Simulation summary

With SevenNet-l3i5 (machine-learned potential), we obtain for InGa2Sb3 [Cmc21, #36] (remark: without LO-TO splitting) a top optical phonon of 180 cm-1.